Calculated properties

HfZrO4 [Pc], Al on Hf's site next to Ti on Hf's site, an ordered alloy, in its lowest form at each charge by HSE06 (remark: the supercell may bias an open shell's anisotropy; not checked against measurements) -> gradient of formation energy against tensile biaxial strain, (001) plane, charge -2, p-type limit (E$_F$ at VBM) -21 meV/%, ∂E$_{form}$/∂ε for [100] uniaxial loading with free lateral relaxation, tensile strain positive, charge -2, Fermi energy at the VBM -17 meV/%
α-Al$_2$O$_3$, defect pair of a F substitutional on O and a Hf substitutional on Al, energetically preferred configuration in each charge state by HSE06 (remark: the supercell may bias an open shell's anisotropy; not checked against measurements) -> gradient of formation energy against tensile biaxial strain, (001) plane, charge +1, p-type limit (E$_F$ at VBM) -196 meV/%, dE_f/dε for uniaxial stress ∥ [100] (ε > 0 in tension, q = +1, E$_F$ = E$_{VBM}$, min. over orientations) -127 meV/%, upper limit over orientations of the formation energy vs. tensile strain slope, uniaxial stress along [100], charge +1, Fermi energy at the valence band edge -26 meV/%
monoclinic HfO$_2$ [P2$_1$/c, #14], defect pair of an Al substitutional on Hf and a W substitutional on Hf, energetically preferred configuration in each charge state by r2SCAN (remark: the supercell may bias an open shell's anisotropy; not checked against measurements) -> slope of the defect formation energy versus biaxial strain in the (001) plane (tensile positive) for charge state 0 283 meV/%, strain derivative of the defect formation energy under uniaxial tension along [100], charge state 0 46 meV/%